Computed values

Compound & Case & Functional & E_vac − E_F [eV] \\
\hline
FeB-type thorium monosilicide & (101) surface, Th termination above Th and Si & DFT (r2SCAN) & 2.68 \\